MgTl2SiSe4 in I-42m by PBEsol => elastic Debye temperature 163.3 K
alpha-tungsten(VI) chloride by HSE06+D3 => calculated band gap 2.78 eV
sodium cadmium orthophosphate (NaCdPO4) in I-4, #82, (100) plane strained biaxially by +3%, remaining dimensions unchanged by LDA => energy relative to the unstrained cell 10.26 meV/atom, mean in-plane stress, positive in tension 3.492 GPa
La2SnY in P4/mmm, #123 by HSE06 => density of states within about 0.2 eV of the Fermi level 0.953 states/eV per atom, mean Fermi velocity 3.549 10⁵ m/s, shear modulus (Hill average) 28.51 GPa, Young's modulus (Hill average) 70.81 GPa, elastic constant C11 77.13 GPa, elastic constant C12 22.15 GPa